First-principles data

We ran DFT (r2SCAN) on Rh migration by the vacancy mechanism in TaSi2 (P6222) (on Ta's site, paired with a vacancy of Ta) and found that its Bader charge on Rh at the saddle point is -0.76 e, its transition-state rhodium magnetic moment is 0 μ_B, its transition-state relaxation volume is 1.0 Å³, its minimum Rh-Si distance at the transition state is 2.51 angstrom and its minimum Rh-Ta distance at the transition state is 3.04 angstrom.
We ran r2SCAN on r2SCAN+rVV10 geometries on a surface Rh atom (bonded to H and 9 Rh; level with the adsorbate-free surface's top heavy atom; one of 2 alike) beside the adsorbed product of the step NMe2* → MeN=CH2* + H* (earlier: NMe2 is adsorbed alone) on bare Rh(111) (coverage 1.01 per nm²) (remark: the product may have lower forms) and found that its initial-state Bader charge of Rh (no core hole) is -0.01 e and its Rh Bader charge (core-hole state, incl. hole charge) is -0.13 e.
We ran DFT (r2SCAN) on (100) cleavage with Rh replacing Mo atoms at the fracture plane in molybdenum (Im-3m, No. 229) (1 Rh per 4 primitive in-plane unit cells (planar density 2.52 × 10¹⁴ cm⁻²), electrically neutral cell, fracture plane between layers 1.58 Å apart, Rh inside the crystal before fracture) (remark: r2SCAN probably overstates the clean faces' magnetism) and found that its partial charge on rhodium from Bader analysis is -0.95 e, its nearest Rh–Mo separation is 2.763 angstrom and its sheet-normal dilatation is -0.03 angstrom.
We ran DFT (r2SCAN) on an extra Rh atom in amorphous Al2SiO5 (charge -1, mean over cells' lowest sites) (remark: a learned potential made the glass) and found that its Bader partial charge of rhodium is -0.66 e and its N↑ − N↓ is 0.0 μ_B.
We ran DFT (r2SCAN) on Rh migration by the interstitial mechanism in TaN (P-6m2) and found that its Bader charge on Rh at the saddle point is -0.67 e, its transition-state rhodium magnetic moment is 0 μ_B, its transition-state relaxation volume is 23.8 Å³, its minimum Rh-N distance at the transition state is 1.98 angstrom and its minimum Rh-Ta distance at the transition state is 2.20 angstrom.
When Rh_i migration in tantalum diboride (P6/mmm, No. 191) is calculated with DFT (r2SCAN), the Bader charge on Rh at the saddle point is -0.75 e, the transition-state rhodium magnetic moment is 0 μ_B, the transition-state relaxation volume is 26.2 Å³, the minimum Rh-B distance at the transition state is 2.08 angstrom and the minimum Rh-Ta distance at the transition state is 2.20 angstrom.
When Rh on the Ni site in trinickel silicide (Pm-3m, No. 221) is calculated with DFT (r2SCAN), the partial charge on rhodium from Bader analysis is -0.67 e, the atomic magnetic moment of rhodium is 0.05 μ_B, the relaxation volume ΔV_rel is 4.7 Å³, the nearest Rh–Si separation is 2.47 angstrom and the nearest Rh–Ni separation is 2.51 angstrom.
We ran DFT (r2SCAN) on Rh on the Al site in platinum dialuminide (Fm-3m, No. 225) and found that its partial charge on rhodium from Bader analysis is -0.34 e, its atomic magnetic moment of rhodium is 0 μ_B, its relaxation volume ΔV_rel is -1.1 Å³, its nearest Rh–Pt separation is 2.60 angstrom and its nearest Rh–Al separation is 2.91 angstrom.